amorphous In-Ga oxide (In:Ga = 2:1), O atom (bonded to 3 In and 1 Ga; 2.79 Å from the defect) at an O vacancy holding two H (charge 0; as two H on metals; the missing O was bonded to 2 In and 1 Ga; nearest metals Ga at 1.9 Å, In at 2.0 Å, In at 2.1 Å, In at 3.4 Å and In at 3.8 Å) by r2SCAN (remark: such values missed their lab check; a learned potential made the glass; the structure isn't a minimum in HSE06; includes a lasting rearrangement of the glass; the sign means little, as η is near 1) => quadrupole coupling C_Q of ¹⁷O -2.89 MHz, field-gradient asymmetry η 0.91
a-HfO₂ (6.7 OH/nm²), band of the O-H stretch of OH bonded to Hf and Mo (one mode per cell) at the reacting site after the step O-H* + MoO2Cl2 → O-MoO2Cl* + HCl, supercell cross-section 1.2 nm² by PBEsol (remark: such values missed their lab check in r2SCAN+rVV10; one small patch, and a learned potential made the glass; the product may have lower forms) => harmonic wavenumber 3588 cm-1
fourth transition structure for aqueous-phase cleavage of Si-N in SiF₃-NHCH₃ by HF, as a cluster model of SiCN, 3 further explicit waters, etchant at 1 mol/L, associative path; at this point: Si-N breaks and 3 H transfers by B3LYP-D4/C-PCM => Si-N distance (bond to the leaving group) 2.816 Å, magnitude of the imaginary frequency 157 cm-1
SnS-type monolayer SiGeTe₂ with Si and Te in the upper half and Ge and Te in the lower half, single-domain polarization reversal in a frozen cell, reaction coordinate s = path length in all-atom coordinates by r²SCAN+rVV10 (remark: not checked against measurements) => polar displacement of the metals along the armchair axis at s = 0.08 Å 0.31 Å, polar displacement of the metals along the armchair axis at s = 0.17 Å 0.26 Å, polar displacement of the metals along the armchair axis at s = 0.26 Å 0.19 Å, polar displacement of the metals along the armchair axis at s = 0.37 Å 0.09 Å, polar displacement of the metals along the armchair axis at s = 0.46 Å 0.00 Å
4H-SiC, phosphorus substitutional on silicon adjacent to a scandium substitutional on silicon, ground-state configuration in each charge state by DD-r²SCAN (remark: not checked against measurements) => relaxation volume (charge 0) 7.0 Å³, slope of the formation energy with tensile biaxial strain in the (001) plane (charge 0) -249 meV/%, slope of the formation energy with tensile strain under uniaxial stress along [100] (charge 0, minimum over orientations) -123 meV/%, slope of the formation energy with tensile strain under uniaxial stress along [100] (charge 0, maximum over orientations) -86 meV/%
non-crystalline In-Ga oxide of metal composition In:Ga = 1:2, Ga atom (bonded to 4 O; 3.58 Å from the defect) at an O vacancy with one H 4.3 Å away (charge +1; as H on metal; the missing O was bonded to 1 In and 2 Ga; the metals nearest to the vacant site are Ga at 1.9 Å, In at 2.0 Å, Ga at 2.3 Å, In at 2.9 Å and Ga at 3.5 Å) by r2SCAN (remark: not checked against measurements; a learned potential made the glass; without the cell's charged background, about 0.2 eV higher per unit of positive charge; with the core hole its sign may differ) => initial-state Ga 1s binding-energy shift (relative to its element's mean in the defect-free film) 0.18 eV, initial-state Ga 1s binding-energy shift (relative to the same atom without the defect) 0.39 eV
amorphous InGaZnO₄, In atom (neighbours O at 2.15, 2.17, 2.19, 2.40 and 2.59 Å; H at 1.71 Å; nearest metal Zn at 3.00 Å; 1.71 Å from the defect) at an O vacancy holding one H (charge -1; as H on metal; the missing O was bonded to 1 In and 2 Ga; nearest metals Ga at 1.7 Å, Ga at 1.8 Å, In at 2.4 Å, Zn at 2.8 Å and Zn at 3.2 Å) by r2SCAN (remark: not checked against measurements; a learned potential made the glass; metals trap two of the electrons, and in HSE06 such forms are almost never as stable as charge +1; without the cell's charged background, about 0.2 eV higher per unit of positive charge; with the core hole its sign may differ) => initial-state In 1s binding-energy shift (relative to its element's mean in the defect-free film) -0.06 eV, initial-state In 1s binding-energy shift (relative to the same atom without the defect) -0.09 eV
Al(C₂H₅)₃ on γ-TiAl(110), Al-terminated, precovered with Cl (8.8 nm⁻²), cell cross-section 1.37 nm^2 by r²SCAN+rVV10//rev-vdW-DF2 (remark: the same calculation in rev-vdW-DF2 missed its lab check on clean surfaces; the surface itself rearranges; the layer rearranges into a lower form than its reference; an adsorbed state may be short-lived; it may split as it lands; the search may have missed a lower arrangement of the layer; may include a further rebuilding of the surface; the layer is metastable; the slab's lower magnetic state isn't used; it binds differently on the clean surface) => change in adsorption energy from the clean surface (positive if weaker) 0.62 eV
insertion channel of the gas-phase SiCl₂ + Sn(CH₃)₄ reaction leading to Sn(SiCl₂CH₃)(CH₃)₃ by ωB97X-D3(BJ) => Hirshfeld charge on the Sn in the product 0.40 e, Hirshfeld charge on the Si in the product 0.24 e
amorphous In-Ga-Zn oxide (In:Ga:Zn = 5:1:6), O atom (bonded to 3 In; 2.87 Å from the defect) at an O vacancy (charge +2; the missing O was bonded to 3 In and 1 Ga; nearest metals In at 2.4 Å, In at 2.5 Å, Ga at 2.6 Å, In at 2.8 Å and Zn at 3.4 Å) by r2SCAN (remark: not checked against measurements; a learned potential made the glass; without the cell's charged background, about 0.2 eV higher per unit of positive charge; with the core hole its sign may differ) => initial-state O 1s binding-energy shift (relative to its element's mean in the defect-free film) -0.22 eV, initial-state O 1s binding-energy shift (relative to the same atom without the defect) 0.40 eV
F segregant at the N-terminated Ir(111)/WC-type TaN(0001) coincidence interface, interfacial solute density of one atom per 1.02 nm², 16:13 surface cells in coincidence at 13.9°, TaN side strained by 2.7% and 2.7% by RPBE (remark: the same calculation in r2SCAN missed its lab check; an idealized interface, with no sites tried inside the TaN; the fracture surfaces are metastable) => Rice-Wang change in the work of separation per solute atom (negative if embrittling) (solute on the TaN fracture surface) -4.02 eV
Sr-substituted polar orthorhombic ZrO₂ with Sr on 6.25% of cation sites and 3.12% of the O sites vacant to compensate it, uniform cation-plane-crossing switching path through Pbcm (oxygen crosses), (111) film, ε_biax = -2%, one quasirandom Zr₃₀Sr₂O₆₂ cell by HSE06 on r²SCAN+rVV10 geometries => calculated band gap (at the transition state) 4.9 eV
B substituting for Si at the coincidence interface of tetragonal MoSi2(110) with Ti-terminated TiN(111), one solute atom per 0.71 nm², matched at 4:9 surface cells, rotated by 0.1°, TiN strained by 0.9% and 0.6% by r2SCAN (remark: not checked against measurements; an idealized interface, with no sites tried inside the TiN; the conductor would break within itself first) => free-surface segregation energy from a substitutional site in bulk MoSi2 (negative if bound) (solute on the TiN fracture surface) 0.23 eV
reaction Ti(CH3)2Cp2* → Ti(CH2)(CH3)Cp2* + H* on Si/Ti-terminated C54-TiSi2(131) (axes a < b < c) by RPBE//rev-vdW-DF2 (remark: this method puts whole depositions too far uphill; an adsorbate's ring lies on the surface, and has nearly left its metal) => reaction energy (each species adsorbed separately) 1.11 eV
AlN(0001), with three F for every four top Al atoms, Zr atom (bonded to 4 Cl, and to 2 F of the surface) of intact adsorbed ZrCl4, coverage 1.00 per nm² by PBEsol ΔSCF on r²SCAN+rVV10 geometries (remark: not checked against measurements; the slab has an unscreened polarization field; a bond of the surface opens; less sure for a transition metal in a compound) => core-level Zr 3d5/2 binding-energy shift (relative to Zr bonded to 4 Cl in gaseous ZrCl4) -0.20 eV
thermal Mo(N(CH₃)₂)4/SiH₂I₂ ALD process for MoSi₂ on the Si-terminated (112) face of tetragonal MoSi₂, doses: 10 Pa for 2 s then 100 Pa for 10 s, with 5 s purges by a mean-field microkinetic model on r²SCAN+rVV10//rev-vdW-DF2 (worse than guessing on published processes) (remark: this model missed its lab check; growth from the precursor alone may be false; the model has no sink for the precursor's carbon, so any that stays limits growth; self-limited growth, off the film's composition) => net Mo growth per cycle (200 °C) 0.68 atoms/nm²
(011̄2) surface of α-AlF₃ at its hexacoordinate site, ligand transfer F* + BBr3 → Br* + BFBr2, which hands Br to a top Al atom (originally bonded to 6 F), 1.92 nm^2 surface supercell by ωB97M-V//r²SCAN+rVV10 (remark: not checked against measurements) => adsorption energy before reaction (negative if bound) -1.14 eV, reaction energy (from the separated reactants to the separated products) -0.38 eV, reaction energy (from the separated reactants to the adsorbed products, before desorption) -1.43 eV, desorption energy of the gaseous product 1.05 eV
bare La₂O₃(0001) in its hexagonal polymorph, ordered monolayer of the amine C8H19N (R-NH2 → RNH2*, R = octyl), areal density 3.74 nm⁻², 2-molecule supercell by r²SCAN+rVV10 on rev-vdW-DF2 geometries (remark: not checked against measurements) => reaction energy per molecule (from the uncoated surface and the gas, negative if favourable) -1.36 eV
hydroxyl-terminated α-Al₂O₃(0001) at a bridging OH coverage of 15.3 nm⁻², N atom (in a molecule with no bond to the surface; bonded to 2 C and Si; one of 2 alike) of intact adsorbed SiH2(NEt2)2, coverage = 0.73/nm2 by HSE06 ΔSCF on r²SCAN+rVV10 geometries (remark: not checked against measurements) => core-level N 1s binding-energy shift (relative to N bonded to 2 C and Si in gaseous SiH2(NEt2)2) -0.86 eV
gas-phase dissociative electron attachment e⁻ + Hf(OMe)4(NMe3) → Hf(OMe)3(NMe3) + OCH3⁻ by r²SCAN-D4//ωB97X-D3(BJ) (remark: not checked against measurements) => thermochemical threshold energy at 0 K 3.53 eV
amorphous In-Ga-Zn oxide (In:Ga:Zn = 1:1:4), O atom (bonded to 1 In, 1 Ga and 2 Zn; 3.82 Å from the defect) at an O vacancy holding one H (charge +1; as H on metal; the missing O was bonded to 2 Ga and 2 Zn; nearest metals Ga at 1.8 Å, Ga at 1.9 Å, Zn at 2.5 Å, Zn at 2.7 Å and Zn at 3.3 Å) by LAK on r²SCAN geometries (remark: such values missed their lab check; a learned potential made the glass; includes a lasting rearrangement of the glass) => quadrupole coupling C_Q of ¹⁷O -3.39 MHz
bare Ag(111), ordered monolayer of the carboxylic acid C3H6O2 (R-COOH → RCOO* + ½ H2, R = ethyl), 4.63 molecules per nm², 1 per cell by BEEF-vdW on rev-vdW-DF2 geometries (remark: this kind of calculation missed its lab check; such changes were mostly too negative) => change in work function on coating 0.08 eV
bare MgO(100) surface, surface Mg atom (bonded to 5 O, and to F of the adsorbate; 0.1 Å above the adsorbate-free surface's top heavy atom; one of 4 alike) beside the adsorbed product of the step WF6 → WF5* + F*, coverage = 0.71/nm2 by PBEsol ΔSCF on r²SCAN+rVV10 geometries (remark: its lab check passed, but had no case like this; the product may have lower forms) => core-level Mg 2p3/2 binding-energy shift (relative to the substrate's own line) 0.65 eV
diamond cubic Si in Fd-3m, Au on Si's site next to interstitial Fe, charge -1, spin 2, about Cs symmetry, nucleus: Si with 4 Si at 2.34 to 2.41 Å and 1 Fe at 2.57 Å, 2.57 Å from the atom with the most spin by PBEsol on HSE06 geometries (remark: the ground state is unsure; another electronic state than HSE06's; not a gapped ground state in this method) => net spin on the atom (in its Voronoi cell) 0.059 electrons